- Mn5Pt7 (space group Pmmm, #47): r²SCAN E_form -0.6 eV/atom
- WFe5Al2 (space group R-3m, #166): revTPSS E_form -0.2 eV/atom
- LiSc4Ru3Rh3Sb4 (space group P-43m, #215): r2SCAN+rVV10 E_form -0.7 eV/atom
- YMoB4 (space group Pbam, #55): r2SCAN+rVV10 E_form -0.7 eV/atom